First-principles data

compound & space group & method & result \\
\hline
ScInSe₂ & R3̄m, rhombohedral & r²SCAN+rVV10 & average phonon frequency ⟨ω⟩ 125 cm^-1; equivalent Debye temperature for the first phonon frequency moment 239 K; max. phononic bandgap width 8 cm^-1; zero-point energy 23.2 meV atom⁻¹; specific heat capacity at constant volume cV (T = 298 K) 0.302 J/g·K \\
Hf₂FeNiBi₂ & I4̄2d, tetragonal & r²SCAN & average phonon frequency of the Hf atoms 121 cm^-1; average phonon frequency of the Fe atoms 232 cm^-1; average phonon frequency of the Ni atoms 196 cm^-1; average phonon frequency of the Bi atoms 115 cm^-1 \\